{"formula": "amorphous Si3N4 with 4.3 NH2 and 4.3 NH per nm²", "case": "reaction Mo(CO)6 → MoC6O6(NH2)* (in which the surface's Si-N bond parts, with what it took from the surface in brackets) at a full inhibitor layer of benzotriazole (bound by benzotriazole + NH2* → C6H4N3* + NH3; 3.4 per nm²), less one molecule per cell,, 1.16 nm² cell, gas at 10 Pa", "xc": "transition-state theory on rev-vdW-DF2//r2SCAN+rVV10", "remark": "not checked against measurements; from a constrained structure, not a true saddle; its edge-sharing tetrahedra may be unusually reactive; one patch of a glass that a learned potential made; the final products' energy is unknown; the slab has a lower form; with estimated vibrations", "log10 of the site-normalized net reaction rate in s⁻¹ at 150 °C, with competing channels neglected": -37.9, "log10 of the site-normalized net reaction rate in s⁻¹ at 250 °C, with competing channels neglected": -30.8, "log10 of the site-normalized net reaction rate in s⁻¹ at 350 °C, with competing channels neglected": -25.9}
{"formula": "SiO2(101) (α-cristobalite, 4.9 single SiOH/nm²)", "case": "reaction OH* + aniline → NHPh* + H2O, 1.63 nm² cell, gas at 10 Pa", "xc": "transition-state theory on optB88-vdW//r2SCAN+rVV10", "remark": "r2SCAN+rVV10 missed its lab check on sticking probabilities", "log10 of the site-normalized net reaction rate in s⁻¹ at 150 °C, with competing channels neglected": -10.6, "log10 of the site-normalized net reaction rate in s⁻¹ at 250 °C, with competing channels neglected": -8.9, "log10 of the site-normalized net reaction rate in s⁻¹ at 350 °C, with competing channels neglected": -7.7, "log10 of the site-normalized net reaction rate in s⁻¹ at 450 °C, with competing channels neglected": -6.8}
{"formula": "amorphous Al2O3 surface with an OH density of 7.2 nm⁻²", "case": "reaction OH* + tBuCOOH → O2CtBu* + H2O (tBuCOOH = pivalic acid), 1.11 nm² cell, gas at 10 Pa", "xc": "transition-state theory on optB88-vdW//r2SCAN+rVV10", "remark": "r2SCAN+rVV10 missed its lab check on sticking probabilities; includes a surface proton's move; one patch of a glass that a learned potential made; other bonds change too; the slab has a lower form; with estimated vibrations", "log10 of the site-normalized net reaction rate in s⁻¹ at 150 °C, with competing channels neglected": 1.2, "log10 of the site-normalized net reaction rate in s⁻¹ at 250 °C, with competing channels neglected": 3.8, "log10 of the site-normalized net reaction rate in s⁻¹ at 350 °C, with competing channels neglected": 3.9, "log10 of the site-normalized net reaction rate in s⁻¹ at 450 °C, with competing channels neglected": 3.6}
{"formula": "clean W(110)", "case": "reaction Hf(NMe2)4 → C8H23HfN4* + H* (by C-H scission; Hf(NMe2)4 = tetrakis(dimethylamido)hafnium) at a full inhibitor layer of diethyl sulfide (bound by Et2S → C2H5S* + C2H5*; 2.7 per nm²), less one molecule per cell,, 1.48 nm² cell, gas at 10 Pa", "xc": "transition-state theory on r2SCAN+rVV10", "remark": "not checked against measurements; an unconfirmed saddle; assumes that the H is carried off; the inhibitors move aside, over an unknown barrier; with estimated vibrations", "log10 of the site-normalized net reaction rate in s⁻¹ at 150 °C, with competing channels neglected": -0.5, "log10 of the site-normalized net reaction rate in s⁻¹ at 250 °C, with competing channels neglected": -1.7, "log10 of the site-normalized net reaction rate in s⁻¹ at 350 °C, with competing channels neglected": -2.5}
{"formula": "clean Cu(111)", "case": "reaction Hf(NMe2)4 → C8H23HfN4* + H* (by C-H scission; Hf(NMe2)4 = tetrakis(dimethylamido)hafnium) at a full inhibitor layer of pyrrole (bound by pyrrole → C4H4N* + ½ H2; 4.0 per nm²), less one molecule per cell,, 1.48 nm² cell, gas at 10 Pa", "xc": "transition-state theory on r2SCAN+rVV10", "remark": "not checked against measurements; assumes that the H is carried off; with estimated vibrations", "log10 of the site-normalized net reaction rate in s⁻¹ at 150 °C, with competing channels neglected": -1.7, "log10 of the site-normalized net reaction rate in s⁻¹ at 250 °C, with competing channels neglected": -2.4, "log10 of the site-normalized net reaction rate in s⁻¹ at 350 °C, with competing channels neglected": -2.9}
{"formula": "clean TiN(100)", "case": "reaction [C2H3O2]* + Mo(PhEt)2 → [C2H3O2]Mo(PhEt)* + PhEt (Mo(PhEt)2 = bis(ethylbenzene)molybdenum) at a full inhibitor layer of acetic acid (bound by AcOH → C2H3O2* + ½ H2; 5.6 per nm²), less one molecule per cell,, 1.78 nm² cell, gas at 10 Pa", "xc": "transition-state theory on optB88-vdW//r2SCAN+rVV10", "remark": "not checked against measurements; from a constrained structure, not a true saddle; with estimated vibrations", "log10 of the site-normalized net reaction rate in s⁻¹ at 150 °C, with competing channels neglected": -26.1, "log10 of the site-normalized net reaction rate in s⁻¹ at 250 °C, with competing channels neglected": -21.3, "log10 of the site-normalized net reaction rate in s⁻¹ at 350 °C, with competing channels neglected": -18.1}
{"formula": "amorphous HfO2 surface with an OH density of 6.7 nm⁻²", "case": "reaction O-H* + HfCp(NMe2)3 → O-Hf(C5H5)(NMe2)2* + HNMe2 (HfCp(NMe2)3 = (cyclopentadienyl)tris(dimethylamido)hafnium) at a full inhibitor layer of HCOOH (bound by HCOOH + OH* → CHO2* + H2O; 6.7 per nm²), less one molecule per cell,, 1.19 nm² cell, gas at 10 Pa", "xc": "transition-state theory on optB88-vdW//r2SCAN+rVV10", "remark": "not checked against measurements; a lower path may exist; a surface atom is drawn up, over an unknown barrier; from a constrained structure, not a true saddle; one patch of a glass that a learned potential made; other bonds change too; the top may be a constrained point on the way into the layer; with estimated vibrations", "log10 of the site-normalized net reaction rate in s⁻¹ at 150 °C, with competing channels neglected": -18.8, "log10 of the site-normalized net reaction rate in s⁻¹ at 250 °C, with competing channels neglected": -16.6, "log10 of the site-normalized net reaction rate in s⁻¹ at 350 °C, with competing channels neglected": -15.1}
{"formula": "clean (001) surface of C54-TiSi2", "case": "reaction Hf(NMe2)4 → Hf(NMe2)3* + NMe2* (Hf(NMe2)4 = tetrakis(dimethylamido)hafnium) at a full inhibitor layer of aniline (bound by aniline → C6H6N* + H*; 4.5 per nm²), 1.57 nm² cell, gas at 10 Pa", "xc": "transition-state theory on optB88-vdW//r2SCAN+rVV10", "remark": "not checked against measurements; from a constrained structure, not a true saddle; other bonds change too; the final products' energy is unknown; the slab has a lower form; with estimated vibrations", "log10 of the site-normalized net reaction rate in s⁻¹ at 150 °C, with competing channels neglected": -54.9, "log10 of the site-normalized net reaction rate in s⁻¹ at 250 °C, with competing channels neglected": -45.8, "log10 of the site-normalized net reaction rate in s⁻¹ at 350 °C, with competing channels neglected": -39.5}
{"formula": "Si(110):H with one Si–H bond per top-layer atom", "case": "reaction Si-H* + SiHCl3 → Si-SiHCl2* + HCl, 1.25 nm² cell, gas at 10 Pa", "xc": "transition-state theory on HSE06-D3(BJ)//r2SCAN+rVV10", "remark": "r2SCAN+rVV10 missed its lab check on sticking probabilities; with estimated vibrations", "log10 of the site-normalized net reaction rate in s⁻¹ at 150 °C, with competing channels neglected": -25.2, "log10 of the site-normalized net reaction rate in s⁻¹ at 250 °C, with competing channels neglected": -20.3, "log10 of the site-normalized net reaction rate in s⁻¹ at 350 °C, with competing channels neglected": -17.0, "log10 of the site-normalized net reaction rate in s⁻¹ at 450 °C, with competing channels neglected": -14.6}
{"formula": "clean Ru(0001)", "case": "reaction [C4H7O]* + Hf(NEtMe)4 → NEtMe* + [C4H7O]Hf(NEtMe)3* (Hf(NEtMe)4 = tetrakis(ethylmethylamido)hafnium) at a full inhibitor layer of butanal (bound by butanal → C4H7O* + ½ H2; 3.8 per nm²), 1.57 nm² cell, gas at 10 Pa", "xc": "transition-state theory on rev-vdW-DF2//r2SCAN+rVV10", "remark": "not checked against measurements; a product has no bond to the surface, and might desorb; from a constrained structure, not a true saddle; the product can fall back, so it assumes a further step that takes 1 s; with estimated vibrations", "log10 of the site-normalized net reaction rate in s⁻¹ at 150 °C, with competing channels neglected": -23.3, "log10 of the site-normalized net reaction rate in s⁻¹ at 250 °C, with competing channels neglected": -20.6, "log10 of the site-normalized net reaction rate in s⁻¹ at 350 °C, with competing channels neglected": -20.3}
{"formula": "amorphous TiO2 surface with an OH density of 4.1 nm⁻²", "case": "reaction O-[C5H13O2Si]* + HfCl4 → O-HfCl3* + [C5H13O2Si]Cl* at a full inhibitor layer of trimethoxy(propyl)silane (bound by Si(nPr)(OMe)3 + H* → SiC5H13O2* + CH4O; 2.0 per nm²), 1.46 nm² cell, gas at 10 Pa", "xc": "transition-state theory on r2SCAN+rVV10", "remark": "not checked against measurements; from a constrained structure, not a true saddle; one patch of a glass that a learned potential made; the product can fall back, so it assumes a further step that takes 1 s; the top may be a constrained point on the way into the layer; with estimated vibrations", "log10 of the site-normalized net reaction rate in s⁻¹ at 150 °C, with competing channels neglected": -11.1, "log10 of the site-normalized net reaction rate in s⁻¹ at 250 °C, with competing channels neglected": -9.7, "log10 of the site-normalized net reaction rate in s⁻¹ at 350 °C, with competing channels neglected": -10.4}
{"formula": "Mo native oxide, modeled as a-MoO3 with 4.1 OH/nm²", "case": "reaction O-H* + Hf(NMe2)4 → O-Hf(NMe2)3* + HNMe2 (Hf(NMe2)4 = tetrakis(dimethylamido)hafnium) at a full inhibitor layer of aniline (bound by aniline + OH* → C6H6N* + H2O; 2.7 per nm²), 1.46 nm² cell, gas at 10 Pa", "xc": "transition-state theory on HSE06-D3(BJ)//r2SCAN+rVV10", "remark": "not checked against measurements; a structure isn't fully relaxed; from a constrained structure, not a true saddle; its electronic state is in doubt; one patch of a glass that a learned potential made; with estimated vibrations", "log10 of the site-normalized net reaction rate in s⁻¹ at 150 °C, with competing channels neglected": -5.2, "log10 of the site-normalized net reaction rate in s⁻¹ at 250 °C, with competing channels neglected": -1.8, "log10 of the site-normalized net reaction rate in s⁻¹ at 350 °C, with competing channels neglected": -0.9}
{"formula": "clean Mo(110)", "case": "reaction MoO2Cl2 → MoO2Cl2* (between the inhibitors) at a full inhibitor layer of trimethoxy(propyl)silane (bound by Si(nPr)(OMe)3 → SiC5H13O2* + CH2O* + ½ H2; 2.0 per nm²), 1.54 nm² cell, gas at 10 Pa", "xc": "transition-state theory on r2SCAN+rVV10", "remark": "not checked against measurements; from a constrained structure, not a true saddle; the adsorbed precursor is ionized, so this holds only at about one per cell; the top may be a constrained point on the way into the layer; with estimated vibrations", "log10 of the site-normalized net reaction rate in s⁻¹ at 250 °C, with competing channels neglected": 4.2, "log10 of the site-normalized net reaction rate in s⁻¹ at 400 °C, with competing channels neglected": 4.2, "log10 of the site-normalized net reaction rate in s⁻¹ at 550 °C, with competing channels neglected": 4.1}
{"formula": "amorphous WO3 with an OH density of 4.1 nm⁻², as a model of native W oxide", "case": "reaction O-[C3H9Si]* + HfCl4 → O-HfCl3* + [C3H9Si]Cl at a full inhibitor layer of (dimethylamino)trimethylsilane (bound by SiMe3(NMe2) + H* → SiC3H9* + C2H7N; 2.7 per nm²), less one molecule per cell,, 1.46 nm² cell, gas at 10 Pa", "xc": "transition-state theory on ωB97M-V//r2SCAN+rVV10", "remark": "not checked against measurements; one patch of a glass that a learned potential made; with estimated vibrations", "log10 of the site-normalized net reaction rate in s⁻¹ at 150 °C, with competing channels neglected": -12.7, "log10 of the site-normalized net reaction rate in s⁻¹ at 250 °C, with competing channels neglected": -9.6, "log10 of the site-normalized net reaction rate in s⁻¹ at 350 °C, with competing channels neglected": -8.1}
{"formula": "amorphous Ta2O5 surface with an OH density of 4.7 nm⁻²", "case": "reaction O-H* + Hf(NO3)4 → O-Hf(NO3)3* + HNO3, 1.27 nm² cell, gas at 10 Pa", "xc": "transition-state theory on HSE06-D3(BJ)//r2SCAN+rVV10", "remark": "r2SCAN+rVV10 missed its lab check on sticking probabilities; one patch of a glass that a learned potential made; the saddle may be that of another motion; the slab has a lower form", "log10 of the site-normalized net reaction rate in s⁻¹ at 150 °C, with competing channels neglected": -1.9, "log10 of the site-normalized net reaction rate in s⁻¹ at 250 °C, with competing channels neglected": 1.1, "log10 of the site-normalized net reaction rate in s⁻¹ at 350 °C, with competing channels neglected": 3.1, "log10 of the site-normalized net reaction rate in s⁻¹ at 450 °C, with competing channels neglected": 3.8}